Computed values

a single Ru atom adsorbed at an A-type, square-microfaceted step of Ni(111) was studied in RPBE, where its total-energy difference, adatom at the base of the step minus adatom on the terrace equals -1.041 eV.

Within PBEsol, a single Pt adatom at an A step (with a square microfacet) of Pt(111) is found to have a total-energy difference, adatom at the base of the step minus adatom on the terrace of -1.198 eV.